First-principles data

With PBE0, we obtain for FeHfLiO4 in I-4m2, tetragonal a net magnetization of 0.00 μB/atom.
With DFT-PBE, we obtain for CuO2 in Fd-3m, cubic (-2% isotropic strain within the (001) plane) a net magnetization of 0.33 μB/atom.
With DFT-PBEsol, we obtain for N6NiSc5 in P-3m1, trigonal a net magnetization of 0.08 μB/atom.
With DFT (LDA), we obtain for AuNi3 in Pmmm, orthorhombic a net magnetization of 0.39 μB/atom. As measured, Ni0.75Au0.25 (alloy, Fm-3m) has a saturation moment per atom of 0.32 μB (quenched solid solution, from saturation magnetisation extrapolated to 0 K).
Calculations on B2CoFeNi2 in Fmm2, orthorhombic with RPBE yield a net magnetization of 0.52 μB/atom.
With PBE+D3(BJ), we obtain for Hf3VS8 in P2/m (-1% uniaxial strain along [010]) a net magnetization of 0.08 μB/atom.
With DFT (LDA), we obtain for VMoSeTe3 in P3m1 a net magnetization of 0.11 μB/atom.
Calculations on Co5NiPd in Cm, monoclinic (biaxially strained by +2% in the (001) plane, cell otherwise fixed) with DFT-PBE yield a net magnetization of 1.37 μB/atom.
With DFT-r2SCAN, we obtain for FeNi3 in Pmmn, orthorhombic a net magnetization of 1.27 μB/atom. When Fe0.25Ni0.75 (Pm-3m) is measured, the saturation moment per atom is 1.22 μB (single crystal, 300 K, atomically ordered, volume magnetization).
Calculations on TaVSe5 in C2/m with DFT-PBE yield a net magnetization of 0.11 μB/atom.
With DFT-PBEsol, we obtain for CuO2Zn in R-3m, rhombohedral a net magnetization of 0.25 μB/atom.
Calculations on CoFe2Ni in Pmmm, orthorhombic with DFT (LDA) yield a net magnetization of 1.51 μB/atom.